Calculated properties

CCSD(T)//ωB97X-D3(BJ) run on gas-phase ion-pair formation e⁻ + GeH2(OMe2) → GeH2⁻ + Me2O⁺ + e⁻ (remark: not checked against measurements) finished: thermodynamic threshold energy at 0 K = 9.55 eV